First-principles data

When YSc2In2N5 in Imm2 (-0.8% biaxial strain in the (001) plane) is calculated with GGA-PBE, the ΔE vs. the undeformed cell is 1.866 meV per atom and the average in-plane stress (tensile positive) is -2.948 GPa.